1. A15 trimolybdenum silicide: DFT (PBEsol) D(E) averaged from about 0.4 eV below to about 0.4 eV above E_F 0.449 states/eV per atom
2. Y₂Rh₃Au in R3̄m, no. 166, Ni_Au, substituted fraction x = 1/4: BEEF-vdW D(E) averaged from about 0.4 eV below to about 0.4 eV above E_F 0.790 states/eV per atom
3. Sc₃AsS₂ in P3̄m1, no. 164: PBEsol+SOC D(E) averaged from about 0.4 eV below to about 0.4 eV above E_F 0.422 states/eV per atom
4. Ca2Au4Zn3Ga in C222: hybrid DFT (HSE06) D(E) averaged from about 0.4 eV below to about 0.4 eV above E_F 0.345 states/eV per atom
5. ZnInGeAs3 in Cm: hybrid DFT (HSE06) D(E) averaged from about 0.4 eV below to about 0.4 eV above E_F 0.018 states/eV per atom
6. Ti2Ga in Cmcm, Hf substituting for Ti (next to 4 Ga and 8 Ti), 1 in 24: optPBE-vdW D(E) averaged from about 0.4 eV below to about 0.4 eV above E_F 1.097 states/eV per atom
7. La₈Bi₂As₃PTe₂ in C2/m, no. 12: DFT (PBEsol) D(E) averaged from about 0.4 eV below to about 0.4 eV above E_F 0.344 states/eV per atom, Voigt–Reuss–Hill shear modulus 35.83 GPa, polycrystalline Young's modulus (Hill) 90.85 GPa, maximum zone-centre vibrational frequency of the computational cell 222.4 cm⁻¹, mixing energy relative to La₄BiAs₂Te and La₄BiP₂Te in the P2/m structure 0.914 meV/atom, Voigt-Reuss-Hill Poisson ratio ν_VRH 0.268
8. Ca₄Al₃Si in Pmm2, no. 25, neutral Va_Ca (next to 5 Al and 2 Si), 32 atoms per supercell: hybrid DFT (HSE06) D(E) averaged from about 0.4 eV below to about 0.4 eV above E_F 0.461 states/eV per atom
9. Sc₈GeAs₅ in I4̄, no. 82, Lu_Sc (site 2 of 2), substituted fraction x = 1/16: hybrid DFT (HSE06) D(E) averaged from about 0.4 eV below to about 0.4 eV above E_F 0.757 states/eV per atom
10. Ag₂V₃S₆Se in P31m, no. 157: r2SCAN+SOC D(E) averaged from about 0.4 eV below to about 0.4 eV above E_F 0.464 states/eV per atom
11. Zr₄AuGa in P4/mcc, no. 124: DFT (LDA) D(E) averaged from about 0.4 eV below to about 0.4 eV above E_F 1.235 states/eV per atom
12. Pt2Cu in P3m1, neutral Cu vacancy (next to 5 Cu and 7 Pt), 36-atom cell: DFT (PBEsol) D(E) averaged from about 0.4 eV below to about 0.4 eV above E_F 0.855 states/eV per atom
13. Pt₅Cu₇ in P3m1, no. 156: r2SCAN+SOC D(E) averaged from about 0.4 eV below to about 0.4 eV above E_F 0.487 states/eV per atom
14. BaZn2Si2 in I4/mmm, neutral Si-on-Zn antisite, 25-atom cell: DFT (PBEsol) D(E) averaged from about 0.4 eV below to about 0.4 eV above E_F 0.259 states/eV per atom
15. Nb₂MoVS₈ in P6̄m2, no. 187: r2SCAN+D3(BJ) D(E) averaged from about 0.4 eV below to about 0.4 eV above E_F 0.280 states/eV per atom, electron spin polarization in an energy window around E_F -36.09 %, maximum atom-resolved spin moment 1.003 μ_B
16. Y₆ZnTe₃S₂ in C2/m, no. 12, Se_S, substituted fraction x = 1/6: DFT (PBEsol) D(E) averaged from about 0.4 eV below to about 0.4 eV above E_F 0.449 states/eV per atom
17. ZrSnS₄ in P1, no. 1, Ga_Sn (site 1 of 2), substituted fraction x = 1/4: rVV10 D(E) averaged from about 0.4 eV below to about 0.4 eV above E_F 0.390 states/eV per atom
18. TaNb₂WCo₁₂ in P3m1, no. 156, vanadium substituting for Nb (site 1 of 2), substituted fraction x = 1/6: DFT (r2SCAN) D(E) averaged from about 0.4 eV below to about 0.4 eV above E_F 0.840 states/eV per atom
19. Sr2Mg3GaSn4 in P-4m2: hybrid DFT (HSE06) D(E) averaged from about 0.4 eV below to about 0.4 eV above E_F 0.220 states/eV per atom
20. NbPd₁₂Sn₃ in P4/mmm, no. 123, neutral Va_Pd (site 4 of 5), 32 atoms per supercell: optB86b-vdW D(E) averaged from about 0.4 eV below to about 0.4 eV above E_F 0.416 states/eV per atom
21. InBi₄Te₇ in P3̄m1, no. 164, neutral Te_Bi (site 1 of 2), 36 atoms per supercell: r2SCAN+D3(BJ) (remark: doubtful: the average over energy may be far from the value at the Fermi level itself, and can even change the other way) D(E) averaged from about 0.4 eV below to about 0.4 eV above E_F 0.189 states/eV per atom
22. MgRh₄Zn₂In in P4/mmm, no. 123, Al_Mg, substituted fraction x = 1/4: hybrid DFT (HSE06) D(E) averaged from about 0.4 eV below to about 0.4 eV above E_F 0.307 states/eV per atom
23. ordered Hf₁.₅Zr₀.₅Ni₃ in Cm, no. 8: DFT (r2SCAN) D(E) averaged from about 0.4 eV below to about 0.4 eV above E_F 0.889 states/eV per atom, mixing energy relative to Zr₂Ni₃ and Hf₂Ni₃ in the Cmce structure 0.306 meV/atom
24. Na₃HgF₆ in R3, no. 146, neutral Va_Na (site 1 of 3), 30 atoms per supercell: r2SCAN+D4 (remark: doubtful: the average over energy may be far from the value at the Fermi level itself, and can even change the other way) D(E) averaged from about 0.4 eV below to about 0.4 eV above E_F 0.566 states/eV per atom
25. Y₃GaO in Pm3̄m, no. 221: optB88-vdW D(E) averaged from about 0.4 eV below to about 0.4 eV above E_F 0.590 states/eV per atom
26. Y4Au3Zn in Pmm2, neutral Y vacancy (next to 3 Au and 4 Zn), 32-atom cell: DFT (r2SCAN) D(E) averaged from about 0.4 eV below to about 0.4 eV above E_F 0.749 states/eV per atom
27. Sc5Pt4Sn in P4/mmm, Zr substituting for Sc (site 3 of 3), 1 in 20: r2SCAN+SOC D(E) averaged from about 0.4 eV below to about 0.4 eV above E_F 0.615 states/eV per atom
28. Ag₃Zn₄Al₂ in C2/m, no. 12: DFT (PBEsol) D(E) averaged from about 0.4 eV below to about 0.4 eV above E_F 0.285 states/eV per atom
29. PdZrMoSe₆ in Cm, no. 8: rVV10 D(E) averaged from about 0.4 eV below to about 0.4 eV above E_F 0.334 states/eV per atom
30. Hf3Ge2 in P4/mbm: HSEsol D(E) averaged from about 0.4 eV below to about 0.4 eV above E_F 0.500 states/eV per atom
31. barium cobaltate in R3̄m, no. 166, neutral Oᵢ, 30 atoms per supercell: DFT (r2SCAN) (remark: doubtful: the average over energy may be far from the value at the Fermi level itself, and can even change the other way) D(E) averaged from about 0.4 eV below to about 0.4 eV above E_F 0.300 states/eV per atom
32. In₃Se₄ in R3̄m, no. 166: rVV10 D(E) averaged from about 0.4 eV below to about 0.4 eV above E_F 0.210 states/eV per atom